First-principles data

According to SevenNet-l3i5 (machine-learned potential), RhCoZnAl (F-43m) has a bulk modulus K of 199 GPa.

According to PET-OMAD-S (machine-learned potential), lanthanum yttrium bismuth telluride (La5YBi2Te4) (C2) has a bulk modulus K of 60 GPa.

At the PBEsol level, HfTiPdCu (P4mm) shows a bulk modulus K of 152 GPa.

According to SevenNet-l3i5 (machine-learned potential), YScAgCu intermetallic (F-43m) has a bulk modulus K of 70 GPa.

At the SevenNet-l3i5 (machine-learned potential) level, ordered CuAl0.75Ga0.25O2 (C2/m) shows a bulk modulus K of 166 GPa.

According to MACE-MPA-0 (machine-learned potential), ordered ScMnSi0.5Ge0.5 (Pmn21) (remark: not the ground state) has a bulk modulus K of 88 GPa.

At the MACE-MPA-0+D3(BJ) (machine-learned potential) level, Bi3SbSe4Cl4 (Cm) shows a bulk modulus K of 17 GPa.

At the PBEsol level, nickel germanide (Ni3Ge2) (Pmma) shows a bulk modulus K of 180 GPa.